Q: What does DFT-r2SCAN give for an ordered alloy with Ti on 1 of 16 Si sites in Si (Fd-3m) (neutral Si15Ti cell of symmetry F-43m, in tension along [111], other stresses relaxed)?
A: The length of the most stretched Si–Si bond at 12.5% tensile strain is 2.640 Å, the length of the most stretched Si–Si bond at 15% tensile strain is 2.719 Å, the length of the most stretched Si–Si bond at 17.5% tensile strain is 2.815 Å, the length of the most stretched Si–Si bond at 18.4% tensile strain is 2.878 Å, the length of the most stretched Si–Si bond at 20% tensile strain is 2.969 Å and the length of the most stretched Si–Si bond at 22.5% tensile strain is 3.241 Å.